Computed values

At the r²SCAN level, Sc2TcO5 (C2/c, No. 15) shows a modulus of elasticity in shear of 89 GPa and an E of 231 GPa.
At the r²SCAN level, Mg3MoN4 (P63mc, No. 186) shows a modulus of elasticity in shear of 58 GPa and an E of 151 GPa.
At the r2SCAN+rVV10 level, Zn2SnAs2Te (P3m1, No. 156) shows a modulus of elasticity in shear of 29 GPa and an E of 75 GPa.
According to r2SCAN+U, SrV4O10 (P-1) has a modulus of elasticity in shear of 46 GPa and an E of 119 GPa.